skutterudite IrSb3, -0.8% [111] uniaxial strain by SevenNet-0 (machine-learned potential) (remark: without LO-TO splitting) => highest Γ-point phonon frequency 177 cm^-1
Al2AsSb (space group R3m), -0.75% biaxial strain in the (0001) plane by PBE+D3(BJ) => total energy per atom referenced to zero strain 1.334 meV atom⁻¹, ⟨σ_∥⟩ (tension positive) -1.022 GPa
Pd2BaAs2 (space group P4/mmm, tetragonal) by PET-OMat-S (machine-learned potential) (remark: doubtful: it relaxed to a cell whose proportions differ from the given one's by over 8%) => formation enthalpy -0.7 eV/atom
ordered CdS0.25Se0.5Te0.25 (space group Cm, monoclinic), -3% [010] uniaxial strain by DFT (PBE) (remark: doubtful: the gap is so narrow that the bands may be inverted) => m_e* 0.06 m0
Al2Mo3TiC2 (space group P3m1, trigonal) by DFT-LDA => volume 13 Å^3/atom
SnZrBa2O6 (space group P4/mmm, tetragonal) by DFT (PBEsol) => volume 14 Å^3/atom
TaVSiGe (space group Pmmm, orthorhombic) by PET-OMAD-S (machine-learned potential) (remark: without LO-TO splitting) => highest Γ-point phonon frequency 371 cm^-1
TaSbSe5 (space group Cmcm) by DFT (PBEsol) => N(E) within ~0.4 eV of E_F 0.365 states/eV per atom